single interstitial Ta atom in a-SiO<sub>2</sub>, q = +3, E<sub>F</sub> = E<sub>g</sub>/2 above the VBM, average of the lowest-energy sites of all cells; HSE06 on r2SCAN geometries (remark: not checked against measurements; a learned potential made the glass); incorporation energy relative to an isolated Ta atom: -1.86 eV
product complex of the gas-phase protolysis Rh(C2H4)2(acac) + N2H4 → Rh(NH2NH)(C2H4)2 + Hacac, singlet; Hacac: acetylacetone (enol), acac: acetylacetonate; ωB97X-D3(BJ); entropy minus the summed entropies of the isolated reactants, all at 1 bar and 298 K: -152.1 J/(mol K); d(O–H) of the additional bond between the reactants: 1.61 angstrom; O–H Mayer BO (additional inter-reactant bond): 0.16; sum of Hirshfeld charges on the atoms of the first reactant: -0.11 e